DFT results

Compound & Symmetry & Functional & Mixing enthalpy with respect to R-3m HgZnO$_{2}$ and R-3m HgSrO$_{2}$ [meV/atom] \\
\hline
Hg4Sr3ZnO8 & R-3m & r²SCAN+D3(BJ) & 61.25 \\
Hg$_{2}$SrZnO$_{4}$ & P2/m, No. 10 & MACE-MPA-0+D3(BJ) (machine-learned potential) & 77.61 \\